Computed values

Task: estimate the rev-vdW-DF2 result for BN(CH3)2 adsorbed on Mo(111).
Answer: shortest B–Mo bond length between adsorbate and surface 2.28 Å, shortest N–Mo bond length between adsorbate and surface 2.31 Å, length of the B–N bond in the adsorbed state 1.49 Å and longest N-C bond length in the adsorbate 1.48 Å